{"formula": "Zr2Ni", "sg": "I4/mcm", "case": "-2.4% biaxial strain in the (001) plane", "xc": "PET-OMat-S (machine-learned potential)", "energy relative to the unstrained cell [meV/atom]": 10.95, "mean in-plane stress, positive in tension [GPa]": -3.723}
{"formula": "hcp Ru", "sg": "P63/mmc", "case": "+2% biaxial strain in the (0001) plane, other dimensions held", "xc": "PBEsol", "density of states within about 0.2 eV of the Fermi level [states/eV per atom]": 0.834, "mean Fermi velocity [10⁵ m/s]": 6.288, "energy relative to the unstrained cell [meV/atom]": 25.08, "mean in-plane stress, positive in tension [GPa]": 14.66}
{"formula": "GaInS₂", "sg": "R3m", "xc": "PBE+D3(BJ)", "lowest optical phonon at the zone centre (negative if imaginary) [cm⁻¹]": 55.33}
{"formula": "Al₂PAs", "sg": "Pmn2₁", "case": "biaxial ε∥ = -0.8%, (001) plane", "xc": "LDA", "computed band gap [eV]": 1.60}
{"formula": "tritin tetranitride (Sn₃N₄)", "sg": "Fd3̄m", "case": "20 GPa", "measured": "Sn3N4 (γ, spinel, Fd-3m) at ambient pressure: band gap = 1.6 eV (direct, approximate)", "xc": "r2SCANh", "computed band gap [eV]": 2.62}
{"formula": "Co₁₂Hf₂P₇", "sg": "P6̄", "xc": "PBEsol", "density [g/cm³]": 9.109, "mean distance to the nearest neighbour [Å]": 2.210, "lattice constant a [Å]": 8.799, "lattice constant c [Å]": 3.482, "mean distance from the Hf site to its first shell of neighbours [Å]": 2.838}
{"formula": "cadmium diphosphide (CdP₂)", "sg": "I4₁22", "case": "+4.5% [110]/[001] shear strain", "xc": "GLLB-SC", "hole mass (harmonic mean over directions) [m_e]": 0.547}
{"formula": "V₂Zr", "sg": "I4/mmm", "measured": "V2Zr (Fd-3m): density = 6.4 g/cm³", "xc": "PBEsol", "density [g/cm³]": 6.651, "mean distance to the nearest neighbour [Å]": 2.636, "lattice constant a [Å]": 3.134, "lattice constant c [Å]": 9.815, "mean distance from the V site to its 13 nearest neighbours [Å]": 2.861}
{"formula": "BiSnLi", "sg": "F4̄3m", "xc": "optB88-vdW", "volume [Å³/atom]": 32.3}
{"formula": "VTiSiGe", "sg": "Pm", "xc": "LDA", "remark": "doubtful: it includes the strain energy of another functional's geometry", "energy of formation [eV/atom]": -0.41}
{"formula": "GeSn₇", "sg": "P4̄3m", "xc": "GFN1-xTB (tight binding)", "volume [Å³/atom]": 32.7}
{"formula": "MgGeO₂", "sg": "C2/m", "xc": "rev-vdW-DF2", "volume [Å³/atom]": 12.2}
{"formula": "NbTiC₂", "sg": "P4/mmm", "xc": "PBE", "remark": "doubtful: it includes the strain energy of another functional's geometry", "energy of formation [eV/atom]": -0.77}
{"formula": "Hf4C3N", "sg": "R-3m", "case": "+2.4% biaxial strain in the (11-20) plane, other dimensions held", "xc": "PET-OMat-S (machine-learned potential)", "energy relative to the unstrained cell [meV/atom]": 24.84, "mean in-plane stress, positive in tension [GPa]": 12.70}
{"formula": "Ni₃PdSi₄", "sg": "Pm", "case": "+2.4% [001] uniaxial strain, lateral dimensions fixed", "xc": "PBEsol", "density of states within about 0.2 eV of the Fermi level [states/eV per atom]": 0.289, "energy relative to the unstrained cell [meV/atom]": 5.757, "uniaxial stress, positive in tension [GPa]": 5.894}
{"formula": "3R-copper indium oxide", "case": "(0001)-plane biaxial strain: +2%, cell clamped out of plane", "xc": "AM05+U", "computed band gap [eV]": 0.37}
{"formula": "Cd2SeTe", "sg": "R3m", "xc": "Stillinger-Weber (force field)", "shear modulus (Hill average) [GPa]": 24.30, "Young's modulus (Hill average) [GPa]": 62.26, "energy relative to the P3m1 structure [meV/atom]": 0.00, "Poisson's ratio (Hill average)": 0.281, "longitudinal speed of sound in a polycrystal [km/s]": 3.701, "transverse speed of sound in a polycrystal [km/s]": 2.042}
{"formula": "YInSc₃N₅", "sg": "I4mm", "xc": "PET-OMAD-S (machine-learned potential)", "lowest optical phonon at the zone centre (negative if imaginary) [cm⁻¹]": 103.1}
{"formula": "AlScGa₂O₆", "sg": "R3̄", "xc": "PBEsol", "remark": "without LO-TO splitting", "top optical phonon [cm-1]": 683}
{"formula": "In₂Eu₂O₂S₃", "sg": "C2/m", "xc": "PBE+U", "largest spin moment on one atom [μB]": 6.710}
{"formula": "Ga₃InN₄", "sg": "Cm", "case": "biaxial ε∥ = -1.5%, (100) plane", "xc": "PBEsol", "energy relative to the unstrained cell [meV/atom]": 6.376, "mean in-plane stress, positive in tension [GPa]": -5.626}
{"formula": "ZnPdMn₂", "sg": "P4/mmm", "case": "(001)-plane biaxial strain: +1%, cell clamped out of plane", "xc": "PBE", "net moment [μB/atom]": 0.00}
{"formula": "Sb₂WO₆", "sg": "Aea2", "case": "biaxial ε∥ = -2%, (001) plane", "xc": "LDA", "energy relative to the unstrained cell [meV/atom]": 7.375, "mean in-plane stress, positive in tension [GPa]": -4.653}
{"formula": "Cu₂CsCl₃", "sg": "Cmcm", "xc": "GLLB-SC", "hole mass (harmonic mean over directions) [m_e]": 2.710}
{"formula": "vanadium(IV) sulfide (VS₂)", "case": "isolated sheet, +2% in-plane biaxial strain", "xc": "SevenNet-l3i5+D3(BJ) (machine-learned potential)", "energy relative to the unstrained cell [meV/atom]": 9.201, "mean in-plane stress, positive in tension [N/m]": 2.511}
{"formula": "calcium trisulfide (CaS₃)", "sg": "Pmm2", "case": "2 GPa", "xc": "optB86b-vdW", "mean Fermi velocity [10⁵ m/s]": 13.32}
{"formula": "SnIn₃Au₄", "sg": "Pmm2", "case": "-3.6% [001] uniaxial strain, lateral dimensions fixed", "xc": "PBE", "mean distance to the nearest neighbour [Å]": 2.766, "shortest distance from Au to its first shell of neighbours [Å]": 2.756, "longest distance from Au to its first shell of neighbours [Å]": 3.094}
{"formula": "Mo₂NbS₃Se₃", "sg": "P3m1", "case": "biaxial ε∥ = +1.5%, (0001) plane", "xc": "r2SCAN+D3(BJ)", "lattice constant a [Å]": 3.342, "lattice constant c [Å]": 18.49, "density [g/cm³]": 5.737, "mean distance to the nearest neighbour [Å]": 2.478, "shortest distance from Nb to its first shell of neighbours [Å]": 2.457, "longest distance from Nb to its first shell of neighbours [Å]": 2.585}
{"formula": "HfTiS4", "sg": "P-3m1", "case": "-1.2% uniaxial strain along [0001]", "xc": "PET-MAD-S 1.6+D3(BJ) (machine-learned potential)", "volume [Å³/atom]": 20.5}
{"formula": "C15 Ni₂Hf", "xc": "PW91", "density of states within about 0.2 eV of the Fermi level [states/eV per atom]": 0.647}
{"formula": "Ge₉C", "sg": "Cm", "case": "biaxial ε∥ = -1.5%, (010) plane", "xc": "PBEsol", "density of states within about 0.2 eV of the Fermi level [states/eV per atom]": 0.084, "energy relative to the unstrained cell [meV/atom]": 5.484, "mean in-plane stress, positive in tension [GPa]": -2.793}
{"formula": "manganous sulfide (MnS)", "sg": "I4̄m2", "case": "biaxial ε∥ = +2%, (001) plane", "measured": "unstrained MnS (α, cubic, Fm-3m): density = 4 g/cm³ (298 K)", "xc": "PBE", "lattice constant a [Å]": 3.996, "lattice constant c [Å]": 5.243, "density [g/cm³]": 3.451, "mean distance to the nearest neighbour [Å]": 2.389, "shortest distance from S to its first shell of neighbours [Å]": 2.389, "longest distance from S to its first shell of neighbours [Å]": 2.389}